HfZrO4 in Pc, Ga on Hf's site next to a vacancy of O, polar orthorhombic phase, Hf and Zr in alternate (001) planes, charge 0, spin 1/2, on the O site with 2 Hf and 1 Zr at a mean 2.11 Å, about C1 symmetry, nucleus: O with 1 Hf at 2.03 Å and 2 Zr at 2.04 to 2.13 Å, 2.75 Å from the atom with the most spin; HSE06 hybrid DFT (remark: this charge is never the stable one); ¹⁷O principal hyperfine coupling constant (smallest in magnitude): -19.9 MHz; intermediate-magnitude principal value of the ¹⁷O hyperfine tensor: -20.0 MHz; ¹⁷O HFC principal value A_ii (greatest in magnitude): -30.1 MHz; core-polarization contribution to the ¹⁷O isotropic hyperfine coupling constant: 2.28 MHz
o-HfO₂ in #29, vacancy-Y pair (v_O–Y_Hf), charge +2, spin 1/2, on the O site with 3 Hf at a mean 2.10 Å, about C1 symmetry, nucleus: O with 3 Hf at 2.05 to 2.33 Å and 1 O at 2.30 Å, 2.3 Å from the atom with the most spin; HSE06 hybrid DFT (remark: the electron may be partly the host's own); ¹⁷O principal hyperfine coupling constant (smallest in magnitude): 12.4 MHz; intermediate-magnitude principal value of the ¹⁷O hyperfine tensor: 13.5 MHz; ¹⁷O HFC principal value A_ii (greatest in magnitude): -164 MHz; core-polarization contribution to the ¹⁷O isotropic hyperfine coupling constant: 50.7 MHz
tetragonal GeO₂, Mo at the Ge position (Mo_Ge), charge 0, spin 1, about D2h symmetry, nucleus: O with 2 Ge at 1.87 Å and 1 Mo at 1.97 Å, 1.97 Å from the atom with the most spin, mean of 2 alike; HSE06 hybrid DFT; ¹⁷O principal hyperfine coupling constant (smallest in magnitude): 2.50 MHz; intermediate-magnitude principal value of the ¹⁷O hyperfine tensor: 4.03 MHz; ¹⁷O HFC principal value A_ii (greatest in magnitude): 7.99 MHz; core-polarization contribution to the ¹⁷O isotropic hyperfine coupling constant: -1.18 MHz
beta-Ga₂O₃, K at the Ga position (K_Ga), charge +2, spin 2, on the Ga site with 4 O at a mean 1.84 Å, about C1 symmetry, nucleus: O with 2 Ga at 1.97 to 1.99 Å and 1 K at 2.23 Å, with the most spin; HSE06 hybrid DFT (remark: a lower, rearranged state exists; the ground state is unsure); ¹⁷O principal hyperfine coupling constant (smallest in magnitude): 20.1 MHz; intermediate-magnitude principal value of the ¹⁷O hyperfine tensor: 20.5 MHz; ¹⁷O HFC principal value A_ii (greatest in magnitude): -77.9 MHz; core-polarization contribution to the ¹⁷O isotropic hyperfine coupling constant: 28.1 MHz